- Ta(cyclo[CCHCHCHCH])(CO)4 adsorbed on N-terminated ε-TaN(10-11): rev-vdW-DF2 (remark: an adsorbate's ring lies on the surface, and has nearly left its metal; some starts fell apart, so it may be short-lived) shortest Ta–N bond length between adsorbate and surface 2.05 Å, shortest bond from adsorbate Ta to surface Ta 3.01 Å, shortest C–Ta bond length between adsorbate and surface 2.15 Å, shortest O–Ta bond length between adsorbate and surface 2.13 Å, maximum Ta-C bond length within the adsorbate 2.54 Å, d_max(C-C) within the adsorbate 1.45 Å